K2NiF4-type SrLaCoO₄ (I4mm, No. 107) by r²SCAN+U → net moment 0.0 μB per atom
Sc3Zr2N4 (C2/m), (30-1) surface by r²SCAN → work function 2.5 eV
SrBiO3 (P21/c) by r²SCAN+rVV10 → density 7.47 g/cm³, energy above competing phases -11 meV/atom, cohesive energy 4.67 eV/atom
PbBrCl (lead bromochloride) (Pnma, No. 62) by r²SCAN+rVV10 → energy of formation -1.3 eV per atom
CsTlMnCl4 (P21/m), (10-1) surface by r²SCAN+U+rVV10 → ionization potential 6.0 eV
Ba₅CdAl₅(101̄1) surface (P6̄m2, No. 187) by r²SCAN → surface energy 0.6 J/m²
MnIrCl₆ (C2, No. 5) by r²SCAN (remark: the magnetic order is undecided) → largest atomic moment 3.92 μB, magnetisation 0.24 T, lead of parallel spins over the best other order 1 meV per magnetic atom
BaSi(PO₄)₂ (C2/m, No. 12) by r²SCAN0 (remark: without LO-TO splitting) → top optical phonon 1259 cm⁻¹
YCuAs₂ (P4/nmm, No. 129) by optB86b-vdW → calculated band gap 0.0 eV
Y₅GaS₄ (I4/m, No. 87) by r²SCAN with the coupling to phonons → Sommerfeld coefficient γ in r2SCAN, with any correction for spin-orbit coupling 8.83 mJ/(mol K²)
La₃PbO (Pm3̄m, No. 221) by Eliashberg theory (on r²SCAN's linear response, with PBEsol's spin-orbit correction) → coherence length without defects in r2SCAN, with any correction for spin-orbit coupling 120 nm, product of λ and the phonons' mean square energy in r2SCAN, with any correction for spin-orbit coupling 167 meV², logarithmic mean energy of the phonons that couple in r2SCAN, with any correction for spin-orbit coupling 10.8 meV
Ba₂ZnWO₆ (barium zinc tungstate) (Fm3̄m, No. 225) by HSE06 → calculated least direct gap 4.56 eV
Sc₃AuO (I4/mcm, No. 140) by r²SCAN → volume 17 Å³ per atom
MgCd₃Te₄ (Amm2, No. 38) by r²SCANh → energy of formation -0.7 eV per atom
Ho₂O₂(SO₄) (holmium oxysulfate) (C2/c, No. 15) by HSE06 (remark: 4f levels left out) → calculated band gap 7.1 eV
Ga₄SnSb₂Se(100) surface (I4̄, No. 82) by r²SCAN+rVV10 → surface energy 0.7 J/m²